DFT results

Ge(111), with one H on each top Ge atom, etch step (*Ge)SiHF2 + HF(g) + H2O(g) → *GeH + H2O(g) + SiHF3(g) (HF breaking the last Si-Ge back bond, with H2O as the proton's relay), 1.25 nm² cell; r²SCAN+rVV10 (remark: other bonds change too); length of the newly formed Ge–H bond in the product 1.54 Å